We ran r²SCAN+U on TlCuO (Cmcm) and found that its volume is 24 Å³/atom.
When LuBi (P-6m2) is calculated with r2SCAN meta-GGA, the volume is 31 Å³/atom.
We ran r²SCAN+rVV10 on the Mg2NaKH2F4 (102) surface (P4/mmm) and found that its surface energy is 0.8 J/m2.
When Mg23Ba6Si (Fm-3m) is calculated with r2SCAN meta-GGA, the formation energy is -0.1 eV/atom.
We ran linear response in r²SCAN on Zr2Nb2In (P4/nmm) and found that its electron-phonon coupling λ is 1.12.
When NbTiO4 (I41md) (double counting: following, bands: r2scan, kelvin: 600, wavelength: 5000) is calculated with r²SCAN+DMFT at 600 K with no U on the anions, the paramagnet's gap in DMFT's optics is 0.0 eV, the reflectance at 5000 nm by DMFT is 92 %, the absorption coefficient at 5000 nm by DMFT is 29.6 per μm, the weight of the conductivity under 0.5 eV by DMFT, as a share of the bands' is 79 %, the solar absorptance of a flat surface by DMFT is 68 % and the daylight transmittance of a metal's 10 nm film by DMFT is 92 %.
We ran r2SCAN meta-GGA on CuBiTe2 (P3m1) and found that its bulk modulus is 52 GPa.
When K5(O2)Br3 (Pcca) is calculated with HSE06 hybrid DFT, the calculated band gap is 3.2 eV.
We ran r²SCAN, from the optical spectrum on SrTaN2 (R-3m) and found that its plasma energy of the free electrons is 5.08 eV.
When GaScHo (Pnma) is calculated with r2SCAN meta-GGA (remark: 4f moments left out), the largest atomic moment is 0.28 μB, the magnetisation is 0.18 T, the size of the spin polarisation at Fermi level is 72 % and the lead of parallel spins over the best other order is 32 meV per magnetic atom.
When Co4Fe3Mn2 (I4/mmm) is calculated with r2SCAN meta-GGA, the net magnetic moment is 0.0 μB/atom.
We ran r2SCAN meta-GGA on the Sc3Tl3Te2Se4 (001) surface (C2/m) (remark: may be polar) and found that its surface energy is 0.6 J/m2.